DFT results

## H/Si(001)-(2×1), band of the bend of SiH bonded to B and two Si (mixed with the rock of BH2 bonded to two Si; the higher in wavenumber of 2 such; one mode per cell) at the reacting site after the step BH3(g) + H* → BH2* + H2(g) (at a surface Si atom), 2.4 nm² surface cell
r2SCAN+rVV10 results
remark: not checked against measurements; this method's intensities are noisy on Si and Ge, and weak ones by twofold or more; the product may have lower forms
surface-normal component of the infrared intensity per cell: 0.0 km/mol

## amorphous SiO2 with 2.1 OSiMe3 and 2.1 OH per nm², band of the antisymmetric deformation of CH3 bonded to Si (18 modes per cell), 1.5 nm² cell
r2SCAN+rVV10 results
remark: not checked against measurements; one small patch, and a learned potential made the glass
surface-normal component of the infrared intensity per cell: 12 km/mol